Calculated properties

β-Si₃N₄, Rh interstitial (Rhᵢ), net magnetization 1 μB (q = +2), 2 μB (q = +1) / DD-r²SCAN (remark: a lower electronic state was found; such barriers missed their lab check, and real ones can be far lower) / classical thermal barrier for hole capture from the 1D configuration-coordinate model, starting charge state +1: 0.00 eV / Marcus activation energy for hole capture by the defect in charge state +1: 0.00 eV
4H-SiC in #186, Pt interstitial (Ptᵢ), net magnetization 0 μB (q = 0), 1 μB (q = -1) / HISS (remark: from an extrapolated curve; such barriers missed their lab check, and real ones can be far lower) / classical electron trapping barrier from configuration-coordinate potential energy curves, defect charge 0 before capture: 0.04 eV / Marcus activation energy for electron capture by the defect in charge state 0: 0.03 eV / Marcus activation energy for hole capture by the defect in charge state -1: 1.67 eV
hexagonal GaN, substitutional Ti impurity at the Ga site (Ti_Ga), net magnetization 0 μB (q = +1), 1 μB (q = 0) / r²SCAN (remark: one charge would lose its carrier to a band; such barriers missed their lab check, and real ones can be far lower) / classical electron trapping barrier from configuration-coordinate potential energy curves, defect charge +1 before capture: 0.34 eV / classical thermal barrier for hole capture from the 1D configuration-coordinate model, starting charge state 0: 1.77 eV
m-HfO₂, substitutional Ca impurity at the Hf site (Ca_Hf), total magnetic moment 0 μB for q = 0 and 1 μB for q = -1, metastable configuration at q = -1 / DD-r²SCAN (remark: one charge is never the lowest (negative U); one vibration describes it poorly; the host also self-traps holes; from an extrapolated curve; such barriers missed their lab check, and real ones can be far lower) / classical thermal barrier for hole capture from the 1D configuration-coordinate model, starting charge state -1: 0.70 eV / Marcus activation energy for hole capture by the defect in charge state -1: 0.24 eV
quartz (SiO₂) in #154, substitutional Y impurity at the Si site (Y_Si), net magnetization 1 μB (q = 0), 0 μB (q = -1) / r²SCAN (remark: it has rearranged away from the named sites; from an extrapolated curve; such barriers missed their lab check, and real ones can be far lower) / classical thermal barrier for hole capture from the 1D configuration-coordinate model, starting charge state -1: 0.08 eV
Si-I, pair made of the Li interstitial and a Si vacancy (Liᵢ–v_Si), net magnetization 3 μB (q = 0), 2 μB (q = -1) / r²SCAN (remark: the spin is unsure; from an extrapolated curve; such barriers missed their lab check, and real ones can be far lower) / classical electron trapping barrier from configuration-coordinate potential energy curves, defect charge 0 before capture: 0.41 eV / classical thermal barrier for hole capture from the 1D configuration-coordinate model, starting charge state -1: 0.30 eV
ZnGaInO₄ in #10, O interstitial (Oᵢ), cation-ordered cell, M = 0 μB at charge +2, M = 1 μB at charge +1 / DD-r²SCAN (remark: one vibration describes it poorly; the carrier changes its orbital on the way; such barriers missed their lab check, and real ones can be far lower) / classical electron trapping barrier from configuration-coordinate potential energy curves, defect charge +2 before capture: 0.22 eV / classical thermal barrier for hole capture from the 1D configuration-coordinate model, starting charge state +1: 0.96 eV
zincite (ZnO), substitutional Pd impurity at the Zn site (Pd_Zn), net magnetization 3 μB (q = +1), 2 μB (q = 0) / DD-r²SCAN (remark: from an extrapolated curve; such barriers missed their lab check, and real ones can be far lower) / classical electron trapping barrier from configuration-coordinate potential energy curves, defect charge +1 before capture: 0.31 eV